Calculated properties

Calculations on SrZrO3 in P4mm (at 5 GPa) with WC (remark: doubtful: it includes the strain energy of another functional's geometry) yield an enthalpy relative to the Pm-3m structure of -4.31 meV/atom.
With PBE, we obtain for cubic BaZrO3 in Pm-3m (optimized at 8 GPa from an initial R3m cell) (remark: doubtful: it includes the strain energy of another functional's geometry) an enthalpy relative to the Pm-3m structure of -0.01 meV/atom.
With PBE, we obtain for BaTiO3 in Amm2 (at 4 GPa) an enthalpy relative to the Pm-3m structure of -6.24 meV/atom.
Calculations on SrSnO3 in Imma (under an applied pressure of 7.5 GPa) with revPBE+D3(BJ) (remark: doubtful: it includes the strain energy of another functional's geometry) yield an enthalpy relative to the Pm-3m structure of -55.89 meV/atom.